DFT results

According to r2SCAN+rVV10, Ba4Cu (Cmce) has a spin polarisation at the Fermi level of 23 %.